[LC-ωPBE-D3(BJ)/SMD//B3LYP-D4] solution-phase Si-Si bond oxidation of SiH2F-SiH3 (Si cluster model, oxidizer: H2SO5, solvent: water), 3 additional explicit solvent waters, etchant standard state 1 mol/L, etchant pieces together from the start, non-lowest alternative, single-step oxidation (remark: this method missed its lab check): Gibbs free energy of activation ΔG‡ at 25 °C for the greatest climb from the reactants or any previously reached minimum = 111.6 kJ mol⁻¹
[ωB97M-V/SMD//B3LYP-D4] aqueous acid attack by H3O⁺ on cluster-modeled Ga2O3 (Ga(OH)2(H2O)-OGa(OH)2(H2O)) with hydrolytic Ga-O bond rupture, 3 extra explicit H2O, [etchant] = 1 M, hydrolysis pathway (remark: this method missed its lab check; the metal has fewer neighbors than in many solids, so may react far more easily than its film; the metal may hold too few waters; ωB97M-V's barriers on metals are below measured ones; forms with a further bridge, which can be much lower, were left out): Gibbs free energy of activation ΔG‡ at 25 °C for the greatest climb from the reactants or any previously reached minimum = 41.8 kJ mol⁻¹, per-bond log10 TST rate (rate in s⁻¹) for 1 M etchant at T = 25 °C = 5.5